Simulation summary

## rhombohedral Pb$_{2}$SSe (#166)
PET-OMat-S (machine-learned potential) results
remark: doubtful: it includes the strain energy of another functional's geometry
relative energy vs. the Amm2 polymorph: -51.46 meV/atom

## BaPbZr2O6 (P4/mmm)
PBEsol results
remark: doubtful: it includes the strain energy of another functional's geometry
relative energy vs. the Amm2 polymorph: 16.22 meV/atom

## rhombohedral BaTiO3 (R3m)
rigid-ion Morse (force field) results
relative energy vs. the Amm2 polymorph: 0.00 meV/atom

## L11 PtCu
PBE results
remark: doubtful: it includes the strain energy of another functional's geometry
relative energy vs. the Amm2 polymorph: -208.2 meV/atom

## orthorhombic Sr$_{2}$HfTiO$_{6}$ (#38), starting from the monoclinic Cm structure
LDA results
remark: doubtful: it includes the strain energy of another functional's geometry
relative energy vs. the Amm2 polymorph: -0.01 meV/atom

## cubic SiSn (#221)
PBEsol results
remark: doubtful: it includes the strain energy of another functional's geometry
relative energy vs. the Amm2 polymorph: 105.9 meV/atom

## rhombohedral TaW (#166)
EAM (force field) results
relative energy vs. the Amm2 polymorph: 162.8 meV/atom

## tetragonal Pb$_{2}$ZrTiO$_{6}$ (#99)
RPBE results
remark: doubtful: it includes the strain energy of another functional's geometry
relative energy vs. the Amm2 polymorph: -12.66 meV/atom

## cubic NaYZr$_{2}$O$_{6}$ (#225)
revPBE results
remark: doubtful: it includes the strain energy of another functional's geometry
relative energy vs. the Amm2 polymorph: 189.8 meV/atom

## tetragonal SrZrO$_{3}$ (#99)
rigid-ion Morse (force field) results
relative energy vs. the Amm2 polymorph: 0.00 meV/atom

## Hg2SSe (P4/mmm)
MACE-MPA-0 (machine-learned potential) results
remark: doubtful: it includes the strain energy of another functional's geometry
relative energy vs. the Amm2 polymorph: -62.74 meV/atom

## tetragonal Sr$_{2}$ZrHfO$_{6}$ (#99)
PBEsol results
relative energy vs. the Amm2 polymorph: -0.32 meV/atom